AlMeCl2 adsorbed on hydroxylated α-Al2O3(0001), with 15.3 bridging OH per nm², not dissociated, surface concentration 0.73E14 cm-2 | rev-vdW-DF2//r2SCAN+rVV10 (remark: not checked against measurements; counts from the monomer, though the vapour can be largely dimers) | adsorption energy (negative if bound): -2.05 eV
MeNH2 adsorbed on Si(100)-(2×1), with one Cl on each dimer atom, not dissociated, surface concentration 0.85E14 cm-2 | CCSD(T)-corrected RPA+rSE//r2SCAN+rVV10 (remark: not checked against measurements) | adsorption energy (negative if bound): -0.39 eV
SiMe3Cl adsorbed on hydroxylated wurtzite ZnO(0001), with 5.6 bridging OH per nm², not dissociated, surface concentration 0.92E14 cm-2 | RPBE-D3//r2SCAN+rVV10 (remark: not checked against measurements; the slab has an unscreened polarization field; at best metastable, as a reacted form is lower in r2SCAN+rVV10) | adsorption energy (negative if bound): -0.72 eV
Ir(Me-amd)(CO)2 adsorbed on Si-terminated IrSi(011) (axes b < a < c), Me-amd: N,N'-dimethylacetamidinate | rev-vdW-DF2 (remark: this method missed its lab check) | adsorption energy (negative if bound): -3.57 eV | formation energy (against Ir(s), CH4(g), NH3(g), H2O(g) and H2(g)): 5.52 eV
MoOCl4 on Mo(321) | RPBE//rev-vdW-DF2 (remark: the same calculation in rev-vdW-DF2 missed its lab check) | adsorption energy (negative if bound): -4.65 eV | formation energy (against Mo(s), HCl(g), H2O(g) and H2(g)): -5.33 eV
Mo(C6H6)2(ads) on β-Si3N4(0001), surface termination 6.0 NH2/nm² + 6.0 NH/nm², not dissociated, surface concentration 0.67E14 cm-2 | HSE06-D3//r2SCAN+rVV10 (remark: not checked against measurements) | adsorption energy (negative if bound): -0.67 eV
SiH3(NMe2) adsorbed on amorphous SiO2 with 4.1 F per nm², coverage 0.69 per nm², intact | ωB97M-V//r2SCAN+rVV10 (remark: not checked against measurements; one small patch, and a learned potential made the glass; the surface is metastable, as it has a lower form) | adsorption energy (negative if bound): -0.60 eV
BuPO3H2 adsorbed on TiN(111), with a full layer of O in the places of the next N, and H on one O in three, not dissociated, surface concentration 0.62E14 cm-2 | r2SCAN+rVV10 (remark: not checked against measurements; an idealized termination) | adsorption energy (negative if bound): -1.63 eV
TiCl4/GaSb(110), clean surface, not dissociated, surface concentration 0.63E14 cm-2 | r2SCAN+rVV10 (remark: this method missed its lab check) | adsorption energy (negative if bound): -0.80 eV
SiMe4 adsorbed on bare Si0.5Ge0.5(100), with buckled dimers (p(2×2)), not dissociated, surface concentration 0.82E14 cm-2 | r2SCAN+rVV10 (remark: this method missed its lab check; one random arrangement of the alloy) | adsorption energy (negative if bound): -0.48 eV
BH3 on Ru(0001) | r2SCAN+rVV10//rev-vdW-DF2 (remark: the same calculation in rev-vdW-DF2 missed its lab check) | adsorption energy (negative if bound): -3.34 eV
CO adsorbed on Pt(111) | rev-vdW-DF2 (remark: this method missed its lab check) | adsorption energy (negative if bound): -1.92 eV | formation energy (against CH4(g), H2O(g) and H2(g)): 0.83 eV
Ti(NMe2)4 adsorbed on AlN(0001), with NH2 on three in four of the top Al atoms and NH3 on the rest, not dissociated, surface concentration 1.00E14 cm-2 | r2SCAN+rVV10 (remark: not checked against measurements; the slab has an unscreened polarization field) | adsorption energy (negative if bound): -0.73 eV
SnMe4 adsorbed on bare Cu(111), not dissociated, surface concentration 1.14E14 cm-2 | vdW-DF2 (remark: the same calculation in r2SCAN+rVV10 missed its lab check) | adsorption energy (negative if bound): -0.38 eV
Al(CH3CH(CH2)CH3)2(N(CH3)2) adsorbed on Al-terminated Al3Ti(110) | RPBE//rev-vdW-DF2 (remark: the same calculation in rev-vdW-DF2 missed its lab check) | adsorption energy (negative if bound): -0.22 eV | formation energy (against Al(s), CH4(g), NH3(g) and H2(g)): 8.27 eV
EtSH adsorbed on bare rutile TiO2(110), not dissociated, surface concentration 0.87E14 cm-2 | HSE06-D3//r2SCAN+rVV10 (remark: not checked against measurements; depends on the slab's thickness) | adsorption energy (negative if bound): -1.34 eV